Relaxed structures from a DFT study of Cu on Ti's site in SrTiO3 (I4/mcm)

They can include metastable forms and reference structures, such as a clean host or a free molecule. Learned potentials proposed many of the starting structures, and made any amorphous part.

A periodic cell (CuO78Sr26Ti25, charge -2, net moment 1 μB), relaxed in HSE06:
130
Lattice="11.0356 -5.5178 0 8.2767 8.2767 3.913 -2.7588 2.759 11.7386" pbc="T T T"
O 8.416 -2.769 1.904
Sr 11.062 -2.796 1.937
O 5.365 -0.074 1.905
O 10.914 -0.093 1.895
Sr 2.731 -0.002 1.945
O 2.904 2.779 1.919
Sr 8.297 -0.008 1.96
Sr 5.525 2.759 1.957
O 6.85 1.363 3.745
O 12.368 1.37 3.721
O 6.929 -1.379 3.774
O 12.457 -1.39 3.801
O 1.341 1.383 3.798
O 6.936 4.112 3.805
O 12.463 4.116 3.796
O 6.814 6.851 3.752
Ti 8.282 -2.742 3.937
Ti 5.533 0.024 3.93
Ti 11.051 0.027 3.933
O 4.088 1.281 3.926
O 9.616 1.283 3.923
O 15.122 1.272 3.942
Ti 2.778 2.786 3.945
Ti 8.283 2.79 3.938
Ti 13.794 2.786 3.933
Ti 5.543 5.565 3.943
Ti 11.014 5.576 3.904
O 9.604 -4.216 4.013
O 4.184 -1.484 3.986
O 9.692 -1.464 3.972
O 4.176 4.033 4.004
O 9.689 4.041 3.991
O 15.204 4.053 3.981
O 9.643 6.802 3.962
O 8.11 -2.813 5.778
O 5.635 0.002 5.805
O 11.186 0.01 5.795
O 2.639 2.683 5.83
O 8.148 2.668 5.813
O 13.665 2.667 5.806
O 5.657 5.507 5.841
O 11.166 5.499 5.833
Sr 11.049 -2.75 5.856
Sr 2.769 0.015 5.868
Sr 8.28 0.01 5.871
Sr 13.812 0.013 5.885
Sr 5.526 2.776 5.887
Sr 11.043 2.782 5.876
Sr 16.589 2.767 5.859
Sr 13.802 5.526 5.862
Sr 8.291 5.571 5.865
O 8.114 8.172 6.015
O 9.629 -1.358 7.592
O 15.129 4.127 7.633
O 4.182 1.379 7.711
O 9.71 1.384 7.702
O 15.23 1.371 7.713
O 4.088 4.13 7.674
O 9.603 4.132 7.662
Ti 8.276 -2.748 7.83
O 6.84 -1.45 7.818
Ti 11.028 0.008 7.843
Ti 13.802 2.776 7.846
O 1.336 4.044 7.841
O 6.851 4.035 7.849
O 12.376 4.031 7.845
Ti 11.048 5.545 7.841
O 9.721 6.879 7.767
Ti 8.281 8.308 7.796
Ti 5.534 0.019 7.854
O 1.427 1.291 7.928
O 6.939 1.285 7.892
O 12.47 1.281 7.878
Ti 2.777 2.788 7.855
Ti 8.293 2.788 7.854
Ti 5.535 5.546 7.869
O 6.928 6.783 7.991
O 8.444 -2.74 9.597
O 5.382 -0.068 9.722
O 10.915 -0.067 9.709
O 2.89 2.762 9.735
O 8.406 2.751 9.723
O 13.932 2.752 9.714
O 5.367 5.413 9.749
O 10.928 5.418 9.741
Sr 2.765 0.008 9.8
Sr 8.293 -0.04 9.815
Sr 11.048 2.749 9.802
Sr -0.012 2.761 9.802
Sr 5.535 2.759 9.805
Sr 2.752 5.52 9.802
Sr 8.306 5.533 9.807
Sr 13.79 5.516 9.797
O 8.439 8.237 9.81
Sr 5.522 8.283 9.797
O 6.905 -1.344 11.626
O 1.339 1.374 11.582
O 6.856 1.386 11.57
O 12.406 1.399 11.564
O 6.944 4.135 11.63
O 12.471 4.135 11.631
O 1.437 4.156 11.622
O 6.856 6.881 11.599
O 12.371 6.896 11.572
O 6.953 9.652 11.58
O 9.634 1.329 11.747
Ti 8.296 8.315 11.708
O 9.754 -1.387 11.83
Ti 11.019 -0.056 11.774
Ti 5.593 -0.035 11.761
O 4.086 1.309 11.764
Ti 13.771 2.746 11.767
Ti 2.802 2.751 11.772
Ti 8.302 2.765 11.771
O 4.179 4.048 11.834
O 9.694 4.061 11.81
O 15.22 4.053 11.78
Ti 5.54 5.54 11.766
Ti 11.055 5.545 11.764
O 4.114 6.813 11.76
O 9.633 6.801 11.798
O 13.67 2.672 13.643
O 11.195 5.497 13.644
Sr 11.044 2.754 13.699
O 5.643 5.506 13.651
Sr 8.281 5.548 13.697
Sr 13.838 5.518 13.71
O 8.135 8.207 13.666
Sr 5.519 8.322 13.704
Cu 5.522 11.02 15.639

A periodic cell (CuO78Sr26Ti25, charge -1, net moment 2 μB), relaxed in HSE06:
130
Lattice="11.0356 -5.5178 0 8.2767 8.2767 3.913 -2.7588 2.759 11.7386" pbc="T T T"
O 8.299 -2.654 1.922
O 5.525 -0.081 1.916
O 11.049 -0.088 1.911
O 2.779 2.856 1.915
Sr 10.999 -2.803 1.955
Sr 2.683 0.002 1.959
Sr 8.233 -0.007 1.976
Sr 5.471 2.764 1.985
O 9.616 -4.183 3.847
O 4.105 1.326 3.818
O 9.625 1.325 3.812
O 15.129 1.327 3.822
O 6.868 1.44 3.798
O 12.379 1.447 3.8
O 1.351 1.45 3.831
O 9.628 6.836 3.844
O 6.831 6.933 3.829
O 9.738 -1.426 3.943
O 6.977 -1.315 3.936
O 12.496 -1.314 3.938
Cu 19.296 2.763 3.911
O 4.214 4.09 3.936
O 9.732 4.089 3.947
O 15.232 4.105 3.948
O 6.969 4.184 3.937
O 12.484 4.194 3.927
Ti 10.965 5.527 3.945
Ti 8.212 -2.759 3.951
O 4.225 -1.429 3.951
Ti 5.453 0.001 3.952
Ti 10.974 -0.004 3.951
Ti 2.715 2.78 3.953
Ti 8.214 2.758 3.954
Ti 13.732 2.759 3.953
Ti 5.493 5.558 3.954
O 8.28 -2.827 5.833
O 5.552 0.105 5.826
O 11.061 0.098 5.824
O 2.78 2.688 5.831
O 8.288 2.665 5.824
O 13.801 2.68 5.824
O 5.529 5.596 5.836
O 11.077 5.608 5.832
Sr 10.993 -2.768 5.88
Sr 2.701 0.009 5.882
Sr 8.227 -0.001 5.895
Sr 13.763 0.003 5.889
Sr 5.471 2.779 5.888
Sr 10.989 2.767 5.89
Sr 16.568 2.761 5.857
Sr 13.755 5.514 5.885
Sr 8.232 5.568 5.862
O 8.276 8.211 5.879
O 6.86 -1.428 7.738
O 9.622 -1.308 7.726
O 1.344 4.086 7.728
O 6.865 4.084 7.73
O 12.386 4.082 7.736
O 4.102 4.209 7.736
O 9.625 4.207 7.71
O 15.142 4.208 7.721
O 4.224 1.449 7.843
O 9.747 1.446 7.846
O 15.262 1.446 7.844
Ti 8.224 8.284 7.81
Ti 8.214 -2.758 7.872
Ti 5.452 0.004 7.864
Ti 10.973 0.001 7.863
O 1.466 1.334 7.855
O 6.986 1.331 7.865
O 12.505 1.328 7.852
Ti 2.697 2.765 7.868
Ti 8.213 2.763 7.868
Ti 13.739 2.757 7.864
Ti 5.461 5.526 7.867
Ti 10.973 5.515 7.859
O 6.976 6.843 7.867
O 9.744 6.955 7.852
O 8.291 -2.676 9.733
O 5.512 -0.07 9.736
O 11.052 -0.078 9.736
O 2.781 2.856 9.741
O 8.31 2.867 9.737
O 13.823 2.85 9.736
O 5.53 5.437 9.743
O 11.046 5.43 9.739
O 8.307 8.364 9.749
Sr 2.716 0.002 9.813
Sr 8.232 -0.025 9.83
Sr -0.061 2.755 9.82
Sr 5.472 2.757 9.813
Sr 10.99 2.758 9.81
Sr 2.716 5.516 9.813
Sr 8.235 5.534 9.801
Sr 13.749 5.52 9.808
Sr 5.487 8.281 9.797
O 9.627 1.341 11.637
O 1.35 1.443 11.634
O 12.384 1.448 11.634
O 6.864 1.456 11.628
O 4.108 6.849 11.643
O 6.867 6.966 11.636
O 12.382 6.972 11.621
O 4.103 1.344 11.65
O 9.628 6.846 11.655
O 9.73 -1.405 11.771
O 6.933 -1.295 11.762
Ti 5.494 -0.036 11.781
Ti 10.977 -0.018 11.778
Ti 2.714 2.738 11.782
Ti 8.223 2.754 11.781
Ti 13.736 2.758 11.778
O 4.216 4.1 11.773
O 9.742 4.097 11.776
O 15.257 4.089 11.76
O 1.453 4.202 11.76
O 6.981 4.206 11.763
O 12.503 4.204 11.756
Ti 5.461 5.521 11.784
Ti 10.98 5.519 11.782
Ti 8.215 8.281 11.753
O 6.981 9.724 11.753
O 13.805 2.677 13.648
Sr 11 2.758 13.724
Sr 8.231 5.529 13.718
Sr 13.788 5.521 13.749
O 5.546 5.621 13.652
O 11.075 5.617 13.651
O 8.282 8.206 13.654
Sr 5.475 8.311 13.74

A periodic cell (CuO78Sr26Ti25, net moment 1 μB), relaxed in HSE06:
130
Lattice="11.0356 -5.5178 0 8.2767 8.2767 3.913 -2.7588 2.759 11.7386" pbc="T T T"
Ti 11.101 -5.424 0.041
O 8.201 -2.783 1.904
Sr 10.868 -2.711 1.906
Sr 2.8 -0.161 1.917
O 5.674 0.015 1.934
O 11.11 0.119 1.924
Sr 8.287 0.002 1.983
Sr 5.634 2.751 1.962
O 1.971 1.971 2.638
O 4.158 4.14 3.565
O 9.695 -4.129 3.825
O 9.709 -1.359 3.77
O 4.172 -1.333 3.802
O 9.698 4.16 3.776
O 15.208 4.164 3.757
O 6.941 -1.373 3.931
O 12.519 -1.304 3.924
Ti 11.032 -0.008 3.95
O 1.474 1.433 3.898
O 9.699 1.418 3.879
O 15.199 1.389 3.873
O 4.245 1.453 3.867
O 6.918 4.142 3.867
O 12.453 4.163 3.861
Ti 11.02 5.496 3.931
Ti 5.599 5.595 3.944
O 9.693 6.893 3.858
Ti 8.241 -2.758 3.966
Ti 5.495 0.015 3.954
O 6.976 1.385 3.952
O 12.45 1.433 3.964
Ti 8.287 2.743 3.955
Ti 13.78 2.769 3.958
O 6.913 6.885 4.019
Ti 2.914 2.924 4.063
O 8.419 -2.686 5.821
O 5.484 -0.007 5.837
O 10.984 -0.034 5.794
O 8.366 2.864 5.824
O 13.917 2.874 5.814
O 5.427 5.402 5.813
O 11.013 5.463 5.819
O 8.375 8.308 5.841
Sr 11.003 -2.738 5.899
Sr 2.778 -0.022 5.905
Sr 8.28 -0.008 5.894
Sr 13.791 0.083 5.915
Sr 5.606 2.752 5.935
Sr 11.031 2.763 5.886
Sr 16.533 2.788 5.872
O 2.966 2.87 5.865
Sr 8.29 5.508 5.876
Sr 13.789 5.528 5.901
O 12.454 1.437 7.621
O 1.439 1.42 7.691
O 6.941 1.414 7.706
O 1.439 4.163 7.714
O 6.915 6.91 7.694
O 6.947 -1.355 7.765
O 9.679 1.407 7.757
O 15.206 1.393 7.781
O 6.945 4.168 7.805
O 12.473 4.178 7.792
O 9.685 6.893 7.785
Ti 8.178 8.207 7.806
Ti 8.244 -2.774 7.859
O 9.7 -1.365 7.876
Ti 5.508 0.006 7.873
Ti 11.025 -0.005 7.852
O 4.182 1.405 7.857
Ti 8.283 2.74 7.876
Ti 2.728 2.764 7.903
Ti 13.761 2.754 7.878
O 9.713 4.149 7.889
O 4.183 4.154 7.946
O 15.221 4.152 7.911
Ti 5.468 5.481 7.877
Ti 11.014 5.507 7.879
O 11.197 0.116 9.623
O 8.215 -2.823 9.74
O 5.662 0.055 9.739
O 13.715 2.668 9.745
O 5.611 5.619 9.739
O 11.141 5.604 9.739
O 8.324 8.326 9.678
Sr 2.742 0.01 9.807
Sr 8.308 -0.005 9.816
O 8.281 2.696 9.75
Sr 11.04 2.723 9.837
Sr -0.023 2.79 9.817
O 2.657 2.776 9.764
Sr 5.537 2.751 9.83
Sr 2.734 5.522 9.847
Sr 8.283 5.5 9.814
Sr 13.787 5.517 9.816
Sr 5.488 8.274 9.82
O 9.656 -1.394 11.608
O 4.172 1.391 11.638
O 4.175 4.167 11.622
O 9.692 4.173 11.612
O 15.219 4.174 11.564
O 6.921 -1.379 11.734
Cu 11.054 0.009 11.741
O 6.927 4.182 11.683
O 12.445 4.166 11.705
O 4.17 6.93 11.705
O 6.954 6.943 11.733
O 9.705 6.935 11.67
O 6.949 9.681 11.704
Ti 5.455 0.02 11.752
O 1.423 1.389 11.789
O 6.915 1.419 11.788
O 9.666 1.407 11.82
Ti 8.326 2.706 11.793
Ti 13.768 2.713 11.818
Ti 2.704 2.799 11.803
Ti 5.543 5.483 11.758
Ti 11.031 5.513 11.772
O 12.462 6.93 11.782
Ti 8.273 8.285 11.762
O 1.415 4.139 11.875
O 12.452 1.41 11.957
O 5.513 5.496 13.639
O 11.002 5.488 13.64
O 8.386 8.356 13.63
Sr 11.036 2.861 13.704
O 13.961 2.919 13.657
Sr 8.276 5.513 13.707
Sr 13.809 5.541 13.715
Sr 5.539 8.286 13.706

A periodic cell (CuO78Sr26Ti25, charge +1), relaxed in HSE06:
130
Lattice="11.0356 -5.5178 0 8.2767 8.2767 3.913 -2.7588 2.759 11.7386" pbc="T T T"
O 8.2 -2.814 1.909
Sr 10.989 -2.631 1.886
Sr 2.929 -0.047 1.887
O 5.609 0.005 1.883
O 11.075 0.028 1.9
O 2.718 2.694 1.929
Sr 8.282 0.002 1.986
Sr 5.56 2.784 1.971
O 0.85 0.807 2.7
O 4.114 -1.403 3.805
O 9.657 -1.415 3.793
O 4.164 1.377 3.823
O 4.155 4.148 3.781
O 9.633 4.131 3.792
O 12.383 4.121 3.847
O 15.169 4.107 3.81
O 9.604 -4.235 3.9
Ti 8.281 -2.752 3.95
O 6.882 -1.405 3.884
O 12.429 -1.401 3.865
O 12.423 1.347 3.929
O 9.664 1.365 3.865
O 15.202 1.379 3.89
Ti 13.817 2.75 3.947
Ti 2.874 2.857 3.91
O 6.903 4.134 3.868
Ti 5.536 0.019 3.96
Ti 11.059 -0.006 3.956
O 1.363 1.305 3.964
O 6.9 1.35 3.951
Ti 8.308 2.751 3.951
Ti 11.067 5.509 3.975
Ti 5.601 5.57 3.991
O 9.616 6.947 4.042
Cu 8.296 8.268 3.96
O 6.965 6.923 4.124
O 8.33 -2.738 5.78
O 10.99 -0.074 5.809
O 5.432 -0.05 5.814
O 2.794 2.719 5.776
O 8.329 2.772 5.816
O 13.811 2.784 5.815
O 5.431 5.385 5.814
O 11.006 5.407 5.837
Sr 11.017 -2.728 5.895
Sr 2.791 -0.016 5.91
Sr 8.287 -0.001 5.892
Sr 13.78 0.01 5.905
Sr 5.539 2.737 5.908
Sr 11.052 2.741 5.912
Sr 16.469 2.791 5.877
Sr 8.32 5.419 5.879
Sr 13.801 5.517 5.91
O 6.909 6.876 7.509
O 6.896 -1.394 7.706
O 1.366 1.337 7.684
O 12.403 1.332 7.716
O 6.877 1.353 7.715
Ti 8.27 -2.737 7.837
O 9.681 -1.434 7.822
O 4.133 1.325 7.821
O 9.646 1.312 7.788
O 15.182 1.334 7.769
O 1.402 4.098 7.757
O 6.918 4.11 7.789
O 12.412 4.095 7.815
O 9.596 6.792 7.811
Ti 5.545 0.012 7.871
Ti 11.022 0.01 7.879
Ti 2.707 2.729 7.872
Ti 8.283 2.765 7.882
Ti 13.763 2.783 7.882
O 4.155 4.092 7.863
O 9.674 4.059 7.86
O 15.141 4.105 7.851
Ti 5.452 5.477 7.859
Ti 11.016 5.549 7.877
Ti 8.12 8.145 7.986
O 8.174 -2.884 9.598
O 5.626 -0.059 9.747
O 11.08 -0.016 9.747
O 13.726 2.633 9.738
O 2.676 2.661 9.721
O 8.232 2.667 9.738
O 5.621 5.598 9.705
Sr 2.758 -0.005 9.814
Sr 5.531 2.743 9.799
Sr 11.036 2.762 9.817
Sr 2.728 5.524 9.813
Sr 8.287 5.457 9.849
O 11.077 5.54 9.75
Sr 13.783 5.537 9.792
O 8.17 8.095 9.785
Sr 5.433 8.285 9.823
Sr 8.289 -0.057 9.864
Sr -0.071 2.774 9.865
O 15.133 4.099 11.541
O 9.602 -1.452 11.65
O 4.17 1.33 11.65
O 4.135 4.1 11.569
O 9.641 4.105 11.629
O 6.888 9.592 11.639
O 9.66 1.337 11.7
O 1.379 4.08 11.707
O 6.887 4.092 11.678
O 12.393 4.073 11.706
O 4.138 6.853 11.707
Ti 5.511 0.02 11.782
Ti 11.03 0.022 11.809
O 1.389 1.327 11.773
O 6.897 1.332 11.751
O 12.404 1.315 11.803
Ti 2.784 2.795 11.755
Ti 8.276 2.799 11.771
Ti 13.8 2.814 11.789
Ti 5.519 5.555 11.791
Ti 11.04 5.557 11.791
O 6.9 6.843 11.841
O 12.419 6.846 11.767
O 9.66 6.869 11.751
Ti 8.241 8.3 11.814
O 6.968 -1.475 11.873
O 5.443 5.402 13.645
Sr 11.051 2.797 13.704
O 13.901 2.846 13.667
O 10.993 5.432 13.659
Sr 8.284 5.511 13.732
O 8.271 8.375 13.675
Sr 13.846 5.543 13.755
Sr 5.537 8.327 13.763

A periodic cell (CuO78Sr26Ti25, charge +2, net moment 1 μB), relaxed in HSE06:
130
Lattice="11.0356 -5.5178 0 8.2767 8.2767 3.913 -2.7588 2.759 11.7386" pbc="T T T"
O 5.472 0.05 1.891
Sr 8.262 0.041 1.921
O 8.387 -2.792 1.992
Sr 11.013 -2.745 2.001
Sr 2.766 -0.039 2.009
O 11.034 -0.031 1.984
O 2.689 2.748 1.984
Sr 5.666 2.775 2.069
Ti 8.284 -2.736 3.833
Ti 11.019 0.011 3.848
Ti 2.76 2.781 3.814
Ti 13.764 2.761 3.844
Ti 5.517 5.532 3.839
O 9.66 -4.195 3.945
O 4.184 -1.429 3.91
O 6.943 -1.36 3.87
Ti 5.538 0.052 3.869
O 4.123 1.345 3.911
O 9.637 1.321 3.935
O 6.872 1.388 3.929
O 12.396 1.441 3.9
O 15.17 1.367 3.93
Ti 8.356 2.817 3.873
O 4.196 4.107 3.926
O 9.761 4.057 3.91
O 15.296 4.091 3.933
O 6.982 4.185 3.927
O 12.534 4.236 3.921
Ti 11.097 5.599 3.852
O 9.578 6.762 3.924
O 6.869 6.971 3.926
O 9.721 -1.426 3.971
O 12.48 -1.341 3.956
O 1.369 1.402 3.97
Sr 11.061 -2.73 5.818
Sr 2.779 0.022 5.824
O 5.505 -0.019 5.848
Sr 8.291 0.039 5.807
Sr 13.813 0.021 5.812
Sr 5.547 2.786 5.835
Sr 11.061 2.79 5.831
Sr 16.568 2.761 5.841
Sr 8.303 5.524 5.833
O 8.27 -2.806 5.872
O 11.083 0.026 5.891
O 2.797 2.736 5.923
O 13.789 2.743 5.887
O 8.3 2.763 5.876
O 5.553 5.509 5.883
O 11.063 5.506 5.883
Sr 13.791 5.532 5.87
O 8.322 8.267 5.901
Ti 8.323 -2.691 7.725
Ti 2.777 2.797 7.744
Ti 5.558 5.548 7.744
O 6.897 -1.441 7.789
O 9.643 -1.378 7.773
Ti 5.542 0.042 7.775
Ti 11.068 0.056 7.752
O 1.425 1.319 7.841
O 6.93 1.323 7.782
O 9.694 1.392 7.821
O 15.232 1.388 7.81
Ti 8.299 2.806 7.763
Ti 13.821 2.792 7.759
O 1.374 4.089 7.835
O 4.142 4.126 7.835
O 6.889 4.092 7.833
O 9.643 4.144 7.836
O 12.409 4.084 7.848
O 15.166 4.153 7.808
Ti 11.061 5.551 7.773
O 6.952 6.846 7.843
O 9.72 6.906 7.848
Ti 8.29 8.307 7.76
O 12.458 1.331 7.88
O 4.172 1.357 7.889
Sr 8.26 0.029 9.62
Sr 2.874 5.504 9.63
Sr 2.77 0.031 9.722
Sr 0.036 2.739 9.67
Sr 5.479 2.808 9.749
Sr 11.057 2.803 9.7
Sr 8.294 5.55 9.728
Sr 13.813 5.561 9.717
Sr 5.562 8.298 9.71
O 8.321 -2.757 9.802
O 5.631 -0.072 9.758
O 10.931 -0.049 9.793
O 8.269 2.737 9.792
O 13.857 2.744 9.803
O 5.518 5.499 9.807
O 11.055 5.474 9.8
O 8.297 8.234 9.813
O 2.702 2.819 9.913
Ti 10.779 -0.012 11.642
Ti 5.685 -0.027 11.656
O 3.995 0.871 11.736
O 9.485 1.254 11.75
O 6.734 1.489 11.738
Cu 2.761 2.757 11.745
Ti 8.251 2.846 11.663
Ti 13.908 2.841 11.664
O 4.202 3.901 11.748
O 1.686 5.434 11.743
Ti 5.531 5.573 11.682
Ti 11.05 5.55 11.674
O 9.637 6.809 11.746
O 12.417 6.849 11.735
Ti 8.303 8.321 11.663
O 6.949 9.655 11.74
O 7.096 -1.305 11.762
O 12.363 1.326 11.764
O 1.255 1.592 11.752
O -1.117 3.917 11.772
O 9.693 4.041 11.755
O 12.425 4.025 11.757
O 15.224 4.087 11.774
O 6.953 4.187 11.755
O 4.104 6.821 11.775
O 6.845 6.902 11.76
Sr 13.8 5.521 13.619
Sr 8.288 5.553 13.643
Sr 5.57 8.283 13.649
O 13.825 2.748 13.727
Sr 11.03 2.791 13.68
O 5.527 5.485 13.719
O 11.062 5.502 13.711
O 8.309 8.269 13.719
Ti 5.531 10.967 15.568

A periodic cell (CuO78Sr26Ti25, charge +2, net moment 1 μB), relaxed in HSE06:
130
Lattice="11.0356 -5.5178 0 8.2767 8.2767 3.913 -2.7588 2.759 11.7386" pbc="T T T"
O 8.189 -2.805 1.91
Sr 10.994 -2.642 1.891
Sr 2.926 -0.054 1.878
O 5.593 -0.024 1.886
O 11.062 0.015 1.896
O 2.7 2.709 1.925
Sr 8.288 -0.006 1.98
Sr 5.561 2.769 1.969
O 0.839 0.777 2.692
O 4.07 -1.392 3.827
O 9.636 -1.407 3.798
O 4.155 1.386 3.81
O 4.143 4.147 3.792
O 9.628 4.131 3.807
O 15.168 4.102 3.822
O 9.605 -4.217 3.89
Ti 8.303 -2.781 3.946
O 6.854 -1.41 3.894
O 12.408 -1.407 3.866
O 6.886 1.35 3.924
O 9.648 1.37 3.864
O 12.412 1.351 3.907
O 15.182 1.377 3.882
Ti 13.83 2.724 3.946
Ti 2.887 2.827 3.905
O 6.889 4.146 3.868
O 12.375 4.129 3.855
Ti 5.556 0.002 3.954
Ti 11.074 -0.032 3.957
O 1.359 1.281 3.951
Ti 8.322 2.734 3.957
Ti 5.609 5.548 3.992
Ti 11.074 5.491 3.974
O 9.594 6.948 4.035
Cu 8.289 8.27 3.962
O 6.95 6.935 4.112
O 8.318 -2.736 5.778
O 10.994 -0.068 5.804
O 5.431 -0.024 5.812
Sr 8.288 -0.04 5.836
O 2.774 2.709 5.773
O 8.292 2.769 5.811
O 13.794 2.768 5.815
O 5.421 5.4 5.814
O 10.996 5.42 5.839
Sr 11.038 -2.771 5.87
Sr 2.804 -0.041 5.901
Sr 13.79 -0.01 5.878
Sr 5.538 2.721 5.883
Sr 11.068 2.742 5.859
Sr 16.464 2.785 5.869
Sr 8.316 5.429 5.856
Sr 13.807 5.511 5.902
O 6.862 6.893 7.524
O 6.839 -1.427 7.692
O 1.397 1.318 7.698
O 6.943 1.311 7.725
O 12.321 1.37 7.727
O 1.368 4.092 7.747
Ti 8.285 -2.778 7.835
O 9.595 -1.298 7.807
O 9.641 1.335 7.798
O 15.129 1.323 7.773
O 4.162 1.373 7.821
O 9.707 3.953 7.837
O 4.129 4.106 7.844
O 6.901 4.12 7.779
O 12.423 4.125 7.804
O 15.14 4.091 7.842
O 9.535 6.728 7.822
Ti 5.577 -0.054 7.867
Ti 11.123 -0.102 7.882
Ti 2.775 2.658 7.874
Ti 8.199 2.808 7.886
Ti 13.761 2.79 7.881
Ti 5.412 5.493 7.86
Ti 11.036 5.532 7.872
Ti 8.126 8.113 7.986
O 8.172 -2.843 9.594
O 5.616 -0.07 9.739
O 2.679 2.68 9.718
O 8.197 2.703 9.743
O 13.715 2.655 9.735
O 11.049 5.517 9.747
O 5.595 5.587 9.701
Sr 2.77 -0.035 9.824
O 11.09 -0.043 9.751
Sr 5.521 2.731 9.83
Sr 11.048 2.749 9.842
Sr 2.747 5.51 9.846
Sr 13.792 5.511 9.786
O 8.158 8.122 9.784
Sr 5.447 8.271 9.833
Sr 8.283 -0.089 9.893
Sr -0.058 2.738 9.893
Sr 8.289 5.46 9.877
O 4.153 1.321 11.641
O 4.141 4.09 11.594
O 9.65 4.097 11.649
O 15.163 4.082 11.557
O 6.931 9.68 11.647
O 9.61 -1.459 11.662
O 6.876 1.346 11.748
O 9.637 1.332 11.679
O 1.387 4.094 11.725
O 6.892 4.128 11.697
O 12.407 4.112 11.711
O 4.1 6.844 11.697
O 9.614 6.861 11.744
O 12.377 6.891 11.743
Ti 5.512 0.005 11.787
Ti 11.03 0.005 11.805
O 1.372 1.338 11.753
O 12.38 1.341 11.798
Ti 2.787 2.777 11.762
Ti 8.282 2.78 11.771
Ti 13.815 2.783 11.797
Ti 5.528 5.541 11.802
Ti 11.056 5.524 11.791
O 6.854 6.897 11.819
Ti 8.274 8.273 11.82
O 6.965 -1.457 11.871
O 5.439 5.432 13.644
Sr 11.052 2.78 13.703
O 13.887 2.843 13.664
Sr 8.289 5.492 13.73
O 10.992 5.457 13.654
O 8.255 8.365 13.673
Sr 13.849 5.52 13.764
Sr 5.543 8.319 13.773

A periodic cell (CuO78Sr26Ti25, charge +1), relaxed in HSE06:
130
Lattice="11.0356 -5.5178 0 8.2767 8.2767 3.913 -2.7588 2.759 11.7386" pbc="T T T"
Sr 8.217 0.034 1.893
O 5.439 0.081 1.886
O 8.326 -2.846 1.968
Sr 10.967 -2.727 1.97
Sr 2.748 -0.042 2.006
O 11.023 -0.037 1.971
O 2.68 2.711 1.978
Sr 5.644 2.769 2.073
O 6.937 -1.363 3.846
Ti 2.738 2.785 3.814
Ti 5.477 5.534 3.843
O 9.622 -4.234 3.934
Ti 8.278 -2.709 3.858
O 4.189 -1.463 3.894
O 9.701 -1.479 3.929
O 12.483 -1.351 3.944
Ti 5.5 0.058 3.903
Ti 11.029 0.067 3.851
O 15.098 1.228 3.923
O 4.077 1.294 3.928
O 9.592 1.278 3.926
O 6.841 1.394 3.93
O 12.337 1.427 3.902
Ti 8.322 2.813 3.881
Ti 13.82 2.826 3.856
O 15.342 3.919 3.907
O 4.217 4.024 3.92
O 9.785 4.021 3.913
O 7.004 4.174 3.922
O 12.576 4.241 3.909
Ti 11.039 5.595 3.864
O 9.574 6.729 3.924
O 6.833 6.959 3.924
O 1.331 1.393 3.969
Sr 11.036 -2.726 5.814
Sr 2.745 0.015 5.847
O 5.494 -0.036 5.84
Sr 8.269 0.043 5.82
Sr 13.784 0.025 5.816
Sr 11.058 2.794 5.835
Sr 16.553 2.76 5.85
Sr 8.276 5.525 5.839
Sr 13.792 5.598 5.826
O 8.248 -2.805 5.858
O 11.036 -0.011 5.878
O 2.769 2.724 5.919
O 8.286 2.743 5.877
O 13.784 2.719 5.874
Sr 5.52 2.779 5.857
O 5.542 5.476 5.879
O 11.064 5.488 5.874
O 8.312 8.244 5.893
Ti 8.297 -2.687 7.747
Ti 2.735 2.797 7.745
O 6.879 -1.452 7.797
O 9.618 -1.393 7.779
Ti 5.504 0.033 7.818
Ti 11.039 0.059 7.757
O 1.409 1.309 7.848
O 6.909 1.303 7.792
O 9.677 1.378 7.821
O 15.225 1.376 7.803
Ti 8.268 2.802 7.778
Ti 13.808 2.814 7.761
O 1.342 4.073 7.817
O 4.116 4.117 7.835
O 6.862 4.064 7.838
O 9.617 4.138 7.828
O 12.377 4.05 7.84
O 15.125 4.142 7.817
Ti 5.535 5.543 7.75
Ti 11.041 5.548 7.783
O 6.949 6.812 7.834
O 9.72 6.899 7.839
Ti 8.27 8.311 7.764
O 12.437 1.304 7.853
O 4.15 1.352 7.888
Sr 2.847 5.508 9.616
Sr 8.201 0.036 9.677
Sr 0.005 2.729 9.671
Sr 11.025 2.798 9.713
Sr 8.264 5.534 9.743
Sr 13.789 5.56 9.727
Sr 5.539 8.289 9.718
O 8.31 -2.796 9.783
O 5.565 -0.094 9.751
O 10.928 -0.064 9.788
Sr 2.743 0.085 9.769
O 8.265 2.724 9.784
O 13.83 2.717 9.794
Sr 5.422 2.79 9.793
O 5.506 5.496 9.8
O 11.045 5.464 9.788
O 8.284 8.215 9.807
O 2.668 2.849 9.9
Ti 10.78 -0.026 11.646
O 7.114 -1.332 11.739
Ti 5.517 0.021 11.705
O 4.122 1.097 11.732
O 9.52 1.263 11.747
O 6.819 1.417 11.735
O 1.267 1.586 11.747
Cu 2.734 2.792 11.743
Ti 8.213 2.815 11.676
Ti 13.884 2.841 11.667
O 4.155 4.013 11.748
O 9.672 4.048 11.742
O 12.409 4.012 11.745
O 6.917 4.15 11.742
O 1.686 5.433 11.738
Ti 5.475 5.548 11.686
Ti 11.017 5.542 11.691
O 9.632 6.807 11.744
O 12.402 6.839 11.72
Ti 8.263 8.301 11.67
O 6.93 9.64 11.721
O 12.351 1.321 11.765
O -1.126 3.9 11.755
O 15.2 4.085 11.751
O 4.109 6.842 11.768
O 6.85 6.884 11.761
Sr 8.275 5.55 13.643
Sr 13.779 5.529 13.634
O 13.819 2.729 13.718
Sr 11.001 2.801 13.677
O 5.523 5.479 13.718
O 11.052 5.467 13.7
Sr 5.539 8.281 13.652
O 8.299 8.259 13.716
Ti 16.505 5.494 15.579
